{"formula": "BaZn2Sn2O7", "sg": "No. 139", "case": "tin-119 Mössbauer spectra", "xc": "r2SCAN meta-GGA", "isomer shift against CaSnO3 or SnO2 (Sn) [mm/s]": 0.07, "quadrupole splitting (Sn) [mm/s]": 0.35, "field gradient Vzz (Sn) [×10²¹ V/m²]": -4.28, "field gradient's asymmetry (Sn)": 0.00}
{"formula": "ordered Cs0.25Rb0.25K0.5I", "sg": "No. 10", "xc": "r²SCAN+rVV10 shifted to the HSE06 gap", "refractive index at long wavelengths": 1.71, "electronic permittivity": 2.94, "refractive index at 589 nm": 1.75, "birefringence at long wavelengths": 0.003, "birefringence at 589 nm": 0.004, "Abbe number": 27}